Computed values

## La$_2$O$_3$ glass, reaction La-O + H2 → La-H + H-O of one molecule with one La-O bond, at one 2.44 Å bond chosen for a low-lying TS, where the attacked La has 6 O neighbors and the leaving O has 4 La, at 90°, 119° and 137° to the bond
r2SCAN+rVV10 results
remark: this method missed its lab check on reaction energies; a learned potential made the glass; other bonds change too; the search is unsure in glasses with a metal; the attacked bond doesn't fully break
reaction energy (from the free gas and the empty glass, negative if favourable): -0.22 eV

## reaction Zn(iPr-amd)(C2H5)* → Zn(iPr-amd)* + C2H5* on Co(0001), iPr-amd: N,N'-diisopropylacetamidinate
r2SCAN+rVV10//rev-vdW-DF2 results
remark: this method puts whole depositions too far uphill
reaction energy (each species adsorbed separately): -0.36 eV

## CH$_3$CH(CH$_2$)NCHCH* → CH$_3$C(CH$_2$)NCHCH* + H* on the Ni/Si-terminated NiSi(010) surface (lattice parameters b < a < c)
rev-vdW-DF2 results
remark: not checked against measurements
reaction energy (each species adsorbed separately): 0.22 eV

## Si(110):H (1 H per top Si), etch step H(g) → H (on the site's neighbour Si), with the surface's Si-Si parted (the first reaction of H• near the Si-Si chain bond of (*Si)(*SiH)2SiH), simulation cell of 1.25 nm²
rev-vdW-DF2//r2SCAN+rVV10 results
remark: not checked against measurements
reaction energy (from the separated reactants to the product): -1.03 eV

## (10$\bar{1}$0)-oriented GaN with one Ga–NH$_2$ bond per surface Ga and one N–H bond per surface N, etch step *Ga + *NH2 + HCl(g) → *Ga-Cl + NH3(g) (HCl turning NH2 into NH3), simulation cell of 0.99 nm²
RPBE//r2SCAN+rVV10 results
remark: not checked against measurements
reaction energy (from the separated reactants to the separated products): -0.91 eV
reaction energy (from the separated reactants to the separated products, at the best site found): -1.06 eV

## Rh(hfac)(ads) → Rh(ads) + hfac(ads) on Rh(100), hfac: hexafluoroacetylacetonate
RPBE//rev-vdW-DF2 results
remark: this method puts whole depositions too far uphill; a bond is so stretched that an adsorbate may be little more than its pieces
reaction energy (each species adsorbed separately): -0.18 eV

## SiHCl$_3$* → SiHCl$_2$* + Cl* over Si-terminated NiSi$_2$(111) in the presence of 5.2 CH$_2$CHCH$_2$ per nm², in-plane cell area 1.15 nm²
r2SCAN+rVV10//rev-vdW-DF2 results
remark: not checked against measurements; the surface itself rearranges; the layer has a lower arrangement that the search missed; the search may have missed a lower arrangement of the layer
reaction energy (each species adsorbed separately): 0.04 eV

## the reaction Al(C2H5)2* + RuCl4* → Al(C2H5)2Cl* + RuCl3* on Al/Ru-terminated RuAl(110)
rev-vdW-DF2 results
remark: this method puts whole depositions too far uphill
reaction energy (each species adsorbed separately): 0.17 eV